Simulation summary

According to TPSS, LiBi in Pm3̄m, no. 221 has an electronic DOS in a window of about ±0.2 eV centered on the Fermi energy of 0.345 states/eV per atom and an average band velocity magnitude at EF of 14.12 10⁵ m/s.

According to AM05, La2OsRhSi4 in Amm2 has an electronic DOS in a window of about ±0.2 eV centered on the Fermi energy of 0.451 states/eV per atom.

At the r2SCAN+rVV10 level, HfPdCu in I4mm, no. 107 shows an electronic DOS in a window of about ±0.2 eV centered on the Fermi energy of 0.359 states/eV per atom and an average band velocity magnitude at EF of 5.342 10⁵ m/s.

According to GGA-PBEsol, Au₇Al₃ in C2/m, no. 12 has an electronic DOS in a window of about ±0.2 eV centered on the Fermi energy of 0.244 states/eV per atom.

At the r²SCAN level, W₅As₄ in I4/m, no. 87 (on the lattice of W5P4) shows an electronic DOS in a window of about ±0.2 eV centered on the Fermi energy of 0.331 states/eV per atom.

According to r²SCAN, TiCu₃ in Fm3̄m, no. 225 has an electronic DOS in a window of about ±0.2 eV centered on the Fermi energy of 0.718 states/eV per atom and an average band velocity magnitude at EF of 3.453 10⁵ m/s.

According to HSEsol, Pt₄MgGa₅ in Cm, no. 8 (+2% uniaxial strain along [001], other dimensions held) has an electronic DOS in a window of about ±0.2 eV centered on the Fermi energy of 0.218 states/eV per atom, a strain energy of 4.421 meV per atom and a uniaxial tensile stress (negative in compression) of 4.219 GPa.

According to mBEEF, LaAu₂ZnPb in P4/nmm, no. 129 has an electronic DOS in a window of about ±0.2 eV centered on the Fermi energy of 0.299 states/eV per atom.

According to OFR2, KPbTa₂O₆ in Fm3̄m, no. 225 (-1% uniaxial strain along [110]) has an electronic DOS in a window of about ±0.2 eV centered on the Fermi energy of 0.247 states/eV per atom.

At the N12 level, CaMg₃La₂Ni₄ in C222, no. 21 (on the lattice of CaMg3La2Pt4) shows an electronic DOS in a window of about ±0.2 eV centered on the Fermi energy of 0.673 states/eV per atom.

At the MS2 level, FeCoNi₂ in Pmm2, no. 25 (+2.25% shear strain between [001] and [100]) shows an electronic DOS in a window of about ±0.2 eV centered on the Fermi energy of 0.406 states/eV per atom, a spin polarization near EF of -26.65 % and a largest local magnetic moment (spin contribution) of 2.934 μ_B.

At the SOGGA level, Pd₆AuCu in P4/mmm, no. 123 (remark: doubtful) shows an electronic DOS in a window of about ±0.2 eV centered on the Fermi energy of 1.021 states/eV per atom.